When tetragonal NbRu₅C₄ (niobium ruthenium carbide) (P4/mmm) is calculated with PBEsol (remark: doubtful), the density of states within about 0.2 eV of the Fermi level is 0.622 states/eV per atom.

When tetragonal intermetallic Mg₃NbAu₄ (P4/mmm) (+2% biaxial strain in the (001) plane, other dimensions held) is calculated with WC, the density of states within about 0.2 eV of the Fermi level is 0.438 states/eV per atom.

We ran r²SCAN on tetragonal intermetallic Nb₅Pt₂ (I4/mmm) and found that its density of states within about 0.2 eV of the Fermi level is 0.876 states/eV per atom, its shear modulus (Hill average) is 49.85 GPa, its Young's modulus (Hill average) is 138.0 GPa, its elastic constant C11 is 257.1 GPa, its elastic constant C12 is 180.0 GPa and its elastic constant C13 is 157.7 GPa.

When cubic intermetallic Nb₆MnTl (Pm3̄) is calculated with PBEsol, the density of states within about 0.2 eV of the Fermi level is 0.693 states/eV per atom, the shear modulus (Hill average) is 78.08 GPa, the Young's modulus (Hill average) is 206.0 GPa, the elastic constant C11 is 359.7 GPa, the elastic constant C12 is 105.3 GPa and the elastic constant C44 is 55.70 GPa.

We ran mBEEF on orthorhombic intermetallic Mg₂PtPd₃ (Cmmm) (+0.75% biaxial strain in the (001) plane) and found that its density of states within about 0.2 eV of the Fermi level is 0.440 states/eV per atom.

When tetragonal Y₄InS₃ (yttrium indium sulfide) (I4/mmm) is calculated with vdW-DF3-opt1, the density of states within about 0.2 eV of the Fermi level is 0.297 states/eV per atom.

When trigonal CFe₆N₂ (P3̄1m) (at 20 GPa) is calculated with PBEsol, the density of states within about 0.2 eV of the Fermi level is 1.104 states/eV per atom, the spin polarisation near the Fermi level is -33.02 %, the largest spin moment on one atom is 1.037 μB, the magnetocrystalline anisotropy (positive for an easy axis) is -0.016 meV/atom, the magnetocrystalline anisotropy per volume (positive for an easy axis) is -0.314 MJ/m³ and the orbital moment of the most magnetic element is 0.011 μB.

We ran HSE06 on monoclinic intermetallic Au₃Cu₇ (C2/m) (+2.4% uniaxial strain along [100]) and found that its density of states within about 0.2 eV of the Fermi level is 0.220 states/eV per atom.